{"compound": "cubic TiC (110) surface", "system": "t_film = 7.7 Å", "method": "MEAM (force field)", "specific surface energy [J/m²]": 3.86, "observed": "TiC (Fm-3m): mean surface energy 1.19 J/m² (polycrystal)"}
{"compound": "bronze-phase TiO2 (110) surface", "system": "t_film = 3.6 Å", "method": "DFT-PBEsol", "specific surface energy [J/m²]": 0.59, "observed": "TiO2 (rutile, P42/mnm): mean surface energy 2.2 J/m² (calorimetry)"}
{"compound": "211 MAX phase Zr2CAl (10-10) surface", "system": "t_film = 5.7 Å", "method": "DFT-PBEsol", "specific surface energy [J/m²]": 2.27}
{"compound": "BSb", "space_group": "F-43m", "system": "(110) surface, 7.4 Å film", "method": "DFT-r2SCAN", "specific surface energy [J/m²]": 1.30}
{"compound": "alpha-PbF2 (001) surface", "system": "t_film = 15.3 Å", "method": "DFT-PBEsol", "specific surface energy [J/m²]": 0.20}
{"compound": "AlGaTi2 (110) surface", "space_group": "P4/mmm, No. 123", "system": "t_film = 4.0 Å", "method": "DFT-PBE", "specific surface energy [J/m²]": 1.60}
{"compound": "TaWMo", "space_group": "I4mm", "system": "(100) surface, 6.4 Å film", "method": "r²SCAN+rVV10", "specific surface energy [J/m²]": 4.14}
{"compound": "CuPt-ordered GaAlAs2", "space_group": "R3m", "system": "(11-20) surface, 10.1 Å film", "method": "PET-OMAD-S+D3(BJ) (machine-learned potential)", "specific surface energy [J/m²]": 1.00}
{"compound": "wurtzite CuCl (11-20) surface", "system": "t_film = 7.7 Å", "method": "PBE+D3(BJ)", "remark": "doubtful: it includes the strain energy of another functional's geometry", "specific surface energy [J/m²]": 0.29}
{"compound": "Hg3Li", "space_group": "P63/mmc", "system": "(0001) surface, 9.6 Å film", "method": "SevenNet-0 (machine-learned potential)", "specific surface energy [J/m²]": 0.16}
{"compound": "AlMg (10-10) surface", "space_group": "R-3m, No. 166", "system": "t_film = 3.5 Å", "method": "DFT (LDA)", "remark": "doubtful: it includes the strain energy of another functional's geometry", "specific surface energy [J/m²]": 1.02}
{"compound": "InYN2 (001) surface", "space_group": "I4_1/amd, No. 141", "system": "t_film = 9.4 Å", "method": "DFT (LDA)", "remark": "doubtful: it includes the strain energy of another functional's geometry", "specific surface energy [J/m²]": 1.35}
{"compound": "Mo2WSi6 (001) surface", "space_group": "C222, No. 21", "system": "t_film = 19.9 Å", "method": "DFT (LDA)", "remark": "doubtful: it includes the strain energy of another functional's geometry", "specific surface energy [J/m²]": 2.26}
{"compound": "TiTaSi4", "space_group": "Amm2", "system": "(010) surface, 3.5 Å film", "method": "DFT-PBEsol", "specific surface energy [J/m²]": 2.23}
{"compound": "wurtzite AlSb (11-20) surface", "system": "t_film = 6.5 Å", "method": "PET-OMat-S (machine-learned potential)", "specific surface energy [J/m²]": 0.50}
{"compound": "ScInAl2N4", "space_group": "R-3m", "system": "(11-20) surface, 7.7 Å film", "method": "LAK", "remark": "doubtful: it includes the strain energy of another functional's geometry", "specific surface energy [J/m²]": 2.39}